r2SCAN+rVV10 run on Li3B4C4 (P-6m2) finished: mean atomic volume = 8.2 A^3/atom
r2SCAN+rVV10 run on CsF3 (R-3m) finished: mean atomic volume = 18.5 A^3/atom